| Compound | Space group | Functional | Result |
|---|---|---|---|
| C<sub>14</sub>H<sub>12</sub>BrF<sub>3</sub>O<sub>2</sub> | P2<sub>1</sub> | r2SCAN+rVV10 | average QTAIM charge of C 0.27 e; average QTAIM charge of H 0.06 e; average QTAIM charge of O -1.19 e; average QTAIM charge of Br -0.08 e; average QTAIM charge of F -0.67 e |
| hafnium titanium arsenide (Hf<sub>2</sub>Ti<sub>3</sub>As<sub>2</sub>) | C2/m | DFT-r2SCAN | calculated SOC-corrected band gap 0.00 eV |